Simulation summary

- neutral P atom interacting with a neutral Re atom in vacuum, lowest electronic state found, spin-unrestricted: scalar-relativistic MP2 (remark: unlike r2SCAN's) difference between the numbers of majority- and minority-spin electrons at 0.7 Å 0.00, difference between the numbers of majority- and minority-spin electrons at 0.8 Å 0.00, difference between the numbers of majority- and minority-spin electrons at 1.4 Å 2, difference between the numbers of majority- and minority-spin electrons at 1.5 Å 2, difference between the numbers of majority- and minority-spin electrons at 1.6 Å 2, difference between the numbers of majority- and minority-spin electrons at 2 Å 0.00
- an isolated pair of neutral Rb and La atoms, lowest electronic state found, spin-unrestricted: scalar-relativistic r²SCAN difference between the numbers of majority- and minority-spin electrons at 0.8 Å 0.00, difference between the numbers of majority- and minority-spin electrons at 0.9 Å 0.00, difference between the numbers of majority- and minority-spin electrons at 1 Å 2, difference between the numbers of majority- and minority-spin electrons at 1.1 Å 2, difference between the numbers of majority- and minority-spin electrons at 1.2 Å 4, difference between the numbers of majority- and minority-spin electrons at 1.4 Å 4